Computed values

| crystal | case | functional | remark | vertical level above valence band of orthorhombic Hf0.5Zr0.5O2 (charge +1 to 0) [eV] | relaxation energy after the vertical transition (charge +1 to 0) [eV] | vertical level above valence band of orthorhombic Hf0.5Zr0.5O2 (charge 0 to +1) [eV] | relaxation energy after the vertical transition (charge 0 to +1) [eV] | mass-weighted displacement ΔQ between the charge states (+1/0) [amu^½ Å] |
|---|---|---|---|---|---|---|---|---|
| vacant O site near the interface of orthorhombic-phase Hf₀.₅Zr₀.₅O₂(100) on amorphous Al₂O₃ | site in the amorphous Al₂O₃ film, 2.3 Å off interface 1, CN = 3 (Al) | HSE06 | one site in one model; a metastable level; this method missed its lab check; includes rebonding | 5.28 | 1.70 | 1.31 | 2.27 | 7.2 |